First-principles data

crystal; symmetry; system; theory; result
Sc3IrAl3Si2; P-62m; 193Ir Mössbauer spectrum; r2SCAN; Mössbauer quadrupole splitting of iridium -0.06 mm/s
Ir3Ca2O8; R-3m; 193Ir Mössbauer spectrum; r2SCAN; "Mössbauer quadrupole splitting of iridium 2.15 mm/s; Ir-site Vzz 13.9 ×10²¹ V/m²; η of the EFG at Ir 0.15"
Ba2MgIr2Ga; Ibam; 193Ir Mössbauer spectrum; r2SCAN; "Mössbauer quadrupole splitting of iridium -1.09 mm/s; Ir-site Vzz -6.29 ×10²¹ V/m²; η of the EFG at Ir 0.87"
Ir2NiV; R-3m; 193Ir Mössbauer spectrum; r2SCAN; "Mössbauer quadrupole splitting of iridium 0.72 mm/s; Ir-site Vzz 4.60 ×10²¹ V/m²; η of the EFG at Ir 0.37"
La5RhIr2; Cmcm; 193Ir Mössbauer spectrum; r2SCAN; "Mössbauer quadrupole splitting of iridium -1.25 mm/s; Ir-site Vzz -8.10 ×10²¹ V/m²; η of the EFG at Ir 0.14"
SrLaAu2; P4/mmm; 197Au Mössbauer spectrum; r2SCAN; "Mössbauer quadrupole splitting of gold -0.52 mm/s; Au-site Vzz -4.88 ×10²¹ V/m²; η of the EFG at Au 0.00"
Pt5Ir; Cmmm; 193Ir Mössbauer spectrum; r2SCAN; "Mössbauer quadrupole splitting of iridium 0.23 mm/s; Ir-site Vzz 1.37 ×10²¹ V/m²; η of the EFG at Ir 0.71"
Ir2CaSr7O12; R32; 193Ir Mössbauer spectrum; r2SCAN; "Mössbauer quadrupole splitting of iridium -4.61 mm/s; Ir-site Vzz -28.7 ×10²¹ V/m²; η of the EFG at Ir 0.50"
CuIr2Nb; I4/mmm; 193Ir Mössbauer spectrum; r2SCAN; "Mössbauer quadrupole splitting of iridium 2.25 mm/s; Ir-site Vzz 14.6 ×10²¹ V/m²; η of the EFG at Ir 0.00"
Ag3IrMg4; P4/mmm; 193Ir Mössbauer spectrum; r2SCAN; "Mössbauer quadrupole splitting of iridium 1.36 mm/s; Ir-site Vzz 8.80 ×10²¹ V/m²; η of the EFG at Ir 0.00"
PdIrGe2; Pmn21; 193Ir Mössbauer spectrum; r2SCAN; "Mössbauer quadrupole splitting of iridium 1.63 mm/s; Ir-site Vzz 9.77 ×10²¹ V/m²; η of the EFG at Ir 0.72"
Ir2ScY2; P4/mbm; 193Ir Mössbauer spectrum; r2SCAN; "Mössbauer quadrupole splitting of iridium -2.53 mm/s; Ir-site Vzz -16.3 ×10²¹ V/m²; η of the EFG at Ir 0.19"
Fe6Ni5Ir; Cmmm; 193Ir Mössbauer spectrum; r2SCAN; Mössbauer quadrupole splitting of iridium 0.19 mm/s
CaAu2Ga2; I4/mmm; 197Au Mössbauer spectrum; r2SCAN; Mössbauer quadrupole splitting of gold 0.15 mm/s
Zn2AuZr; Cmcm; 197Au Mössbauer spectrum; r2SCAN; "Mössbauer quadrupole splitting of gold 1.25 mm/s; Au-site Vzz 11.2 ×10²¹ V/m²; η of the EFG at Au 0.59"
Au2Pt4La3; C2/m; 197Au Mössbauer spectrum; r2SCAN; "Mössbauer quadrupole splitting of gold 2.72 mm/s; Au-site Vzz 23.6 ×10²¹ V/m²; η of the EFG at Au 0.73"
AuPdRhZr; Pmmm; 197Au Mössbauer spectrum; r2SCAN; "Mössbauer quadrupole splitting of gold 1.11 mm/s; Au-site Vzz 9.14 ×10²¹ V/m²; η of the EFG at Au 0.98"
EuAu3(CN)6·3H2O; P63/mcm; 197Au Mössbauer spectrum; r2SCAN+rVV10; "Mössbauer quadrupole splitting of gold -8.52 mm/s; Au-site Vzz -80.2 ×10²¹ V/m²; η of the EFG at Au 0.11"
Sr4Au2In5; P2/m; 197Au Mössbauer spectrum; r2SCAN; "Mössbauer quadrupole splitting of gold 3.27 mm/s; Au-site Vzz 30.6 ×10²¹ V/m²; η of the EFG at Au 0.21"
Zn8Ir2Rh; Immm; 193Ir Mössbauer spectrum; r2SCAN; "Mössbauer quadrupole splitting of iridium 3.61 mm/s; Ir-site Vzz 20.4 ×10²¹ V/m²; η of the EFG at Ir 0.99"
Bi2AuPd9; P4/mmm; 197Au Mössbauer spectrum; r2SCAN; Mössbauer quadrupole splitting of gold 0.01 mm/s
Pt3IrNi4; C2/m; 193Ir Mössbauer spectrum; r2SCAN; "Mössbauer quadrupole splitting of iridium 0.93 mm/s; Ir-site Vzz 6.02 ×10²¹ V/m²; η of the EFG at Ir 0.16"
GaIrRhTa; I-4m2; 193Ir Mössbauer spectrum; r2SCAN; "Mössbauer quadrupole splitting of iridium -0.78 mm/s; Ir-site Vzz -5.07 ×10²¹ V/m²; η of the EFG at Ir 0.00"
AuIr2Ba6; P-31m; 197Au Mössbauer spectrum; r2SCAN; "Mössbauer quadrupole splitting of gold -0.59 mm/s; Au-site Vzz -5.57 ×10²¹ V/m²; η of the EFG at Au 0.00"
In6Au2Sr; P4/mmm; 197Au Mössbauer spectrum; r2SCAN; "Mössbauer quadrupole splitting of gold -2.15 mm/s; Au-site Vzz -20.3 ×10²¹ V/m²; η of the EFG at Au 0.00"
Na2CaIrCl8; P2/m; 193Ir Mössbauer spectrum; r2SCAN+rVV10; "Mössbauer quadrupole splitting of iridium -4.93 mm/s; Ir-site Vzz -31.6 ×10²¹ V/m²; η of the EFG at Ir 0.26"
ZnAuHf; P63/mmc; 197Au Mössbauer spectrum; r2SCAN; "Mössbauer quadrupole splitting of gold -1.16 mm/s; Au-site Vzz -10.9 ×10²¹ V/m²; η of the EFG at Au 0.01"
AuCuRhY; Pmmm; 197Au Mössbauer spectrum; r2SCAN; "Mössbauer quadrupole splitting of gold 1.91 mm/s; Au-site Vzz 17.0 ×10²¹ V/m²; η of the EFG at Au 0.60"
Ta3PdAu; I4mm; 197Au Mössbauer spectrum; r2SCAN; "Mössbauer quadrupole splitting of gold -1.29 mm/s; Au-site Vzz -12.2 ×10²¹ V/m²; η of the EFG at Au 0.00"
AuAsP2O8; C2/m; 197Au Mössbauer spectrum; r2SCAN; "Mössbauer quadrupole splitting of gold -2.93 mm/s; Au-site Vzz -27.6 ×10²¹ V/m²; η of the EFG at Au 0.10"
AuNi4La2Ge3; P-4m2; 197Au Mössbauer spectrum; r2SCAN; "Mössbauer quadrupole splitting of gold 1.63 mm/s; Au-site Vzz 15.4 ×10²¹ V/m²; η of the EFG at Au 0.00"
Pd4Cu3Au2; C2/m; 197Au Mössbauer spectrum; r2SCAN; "Mössbauer quadrupole splitting of gold -0.65 mm/s; Au-site Vzz -5.44 ×10²¹ V/m²; η of the EFG at Au 0.91"